Simulation summary

We ran HSE06 on r²SCAN geometries on an O atom (bonded to 2 In and 2 Zn; 3.18 Å from the defect) at interstitial H (charge +1; as a hydroxyl; nearest metals Zn at 2.4 Å, Zn at 2.4 Å, Zn at 2.5 Å, In at 2.8 Å and Ga at 2.8 Å) in amorphous In-Ga-Zn oxide (In:Ga:Zn = 1:3:6) (remark: such values missed their lab check; a learned potential made the glass; includes a lasting rearrangement of the glass) and found that its quadrupole coupling C_Q of ¹⁷O is -3.54 MHz.

When an O atom (neighbours In at 2.09 Å (which has 5 O), In at 2.15 Å (6 O), In at 2.18 Å (5 O), In at 2.31 Å (6 O); 2.48 Å from the defect) at an O vacancy (charge +2; the missing O was bonded to 4 In; nearest metals In at 2.1 Å, In at 2.3 Å, In at 2.5 Å, In at 2.6 Å and In at 3.3 Å) in indium zinc oxide (amorphous, 2 In per 1 Zn) is calculated with r2SCAN (remark: such values missed their lab check; a learned potential made the glass), the quadrupole coupling C_Q of ¹⁷O is 2.60 MHz and the field-gradient asymmetry η is 0.86.

When an O atom (bonded to 1 In and 2 Ga; 2.88 Å from the defect) at an O vacancy holding two H (charge 0; as two H on metals; the missing O was bonded to 1 In and 2 Ga; nearest metals Ga at 2.0 Å, In at 2.1 Å, Ga at 2.5 Å, In at 3.0 Å and Ga at 3.4 Å) in amorphous multicomponent oxide with In, Ga and Zn cations in a mole ratio of 2:3:1 is calculated with HSE06 on r²SCAN geometries (remark: such values missed their lab check; a learned potential made the glass), the quadrupole coupling C_Q of ¹⁷O is 4.75 MHz.

We ran LAK on r²SCAN geometries on an O atom (bonded to 3 In and 1 Ga; 2.57 Å from the defect) at an O vacancy with one H 6.8 Å away (charge +1; as H on metal; the missing O was bonded to 2 In, 1 Ga and 1 Zn; the metals nearest to the vacant site are Zn at 1.9 Å, In at 1.9 Å, Ga at 2.3 Å, In at 2.5 Å and In at 3.4 Å) in amorphous multicomponent oxide with In, Ga and Zn cations in a mole ratio of 3:2:1 (remark: such values missed their lab check; a learned potential made the glass; includes a lasting rearrangement of the glass) and found that its quadrupole coupling C_Q of ¹⁷O is -3.47 MHz.

We ran HSE06 on r²SCAN geometries on an O atom (bonded to 4 Zn; 3.51 Å from the defect) at an O vacancy with one H 2.0 Å away (charge -1; as H on metal; the missing O was bonded to 1 In and 3 Zn; the metals nearest to the vacant site are In at 1.6 Å, Zn at 1.9 Å, Zn at 2.1 Å, Zn at 2.6 Å and Zn at 3.3 Å) in indium zinc oxide (amorphous, 1 In per 1 Zn) (remark: such values missed their lab check; a learned potential made the glass; it may ionize in a larger cell; metals trap two of the electrons, and in HSE06 such forms are almost never as stable as charge +1) and found that its quadrupole coupling C_Q of ¹⁷O is 2.51 MHz.

When an O atom (bonded to 3 Ga; 3.17 Å from the defect) at an O vacancy (charge +2; the missing O was bonded to 2 Ga and 1 Zn; nearest metals Zn at 2.1 Å, Ga at 2.3 Å, Ga at 2.9 Å, Ga at 3.0 Å and Zn at 3.7 Å) in amorphous multicomponent oxide with In, Ga and Zn cations in a mole ratio of 1:2:1 is calculated with HSE06 on r²SCAN geometries (remark: such values missed their lab check; a learned potential made the glass), the quadrupole coupling C_Q of ¹⁷O is 3.55 MHz.

When an O atom (bonded to 3 Ga; 2.81 Å from the defect) at an O vacancy holding two H (charge +2; as one H on metal and a hydroxyl; the missing O was bonded to 3 Ga; nearest metals Ga at 1.9 Å, Ga at 1.9 Å, Ga at 3.1 Å, Ga at 3.8 Å and Ga at 3.9 Å) in indium gallium oxide (amorphous, 1 In per 5 Ga) is calculated with LAK on r²SCAN geometries (remark: such values missed their lab check; a learned potential made the glass), the quadrupole coupling C_Q of ¹⁷O is 5.79 MHz.

We ran r2SCAN on an O atom (bonded to 2 In and 2 Zn; 2.83 Å from the defect) at an O vacancy (charge 0; the missing O was bonded to 4 Zn; nearest metals Zn at 1.5 Å, Zn at 1.6 Å, Zn at 1.7 Å, Zn at 2.9 Å and Zn at 3.2 Å) in amorphous multicomponent oxide with In, Ga and Zn cations in a mole ratio of 5:1:6 (remark: such values missed their lab check; a learned potential made the glass) and found that its quadrupole coupling C_Q of ¹⁷O is 2.08 MHz and its field-gradient asymmetry η is 0.45.